Computed values

## Re3Ni intermetallic in #194
GGA-PBEsol results
rise of the phonon-limited resistivity with temperature at 300 K: 0.37 % per K

## inverse perovskite Sc3InN
GGA-PBEsol results
rise of the phonon-limited resistivity with temperature at 300 K: 0.43 % per K

## antiperovskite La3InN
GGA-PBEsol results
rise of the phonon-limited resistivity with temperature at 300 K: 0.36 % per K